formula; space group; theory; remark; mixing energy relative to TaRuAu and MoRuAu in the I4mm structure [meV per atom]
TaMo3Ru4Au4; Imm2; GGA-PBEsol; doubtful: the cell and its end members may not have kept one structure; 5.259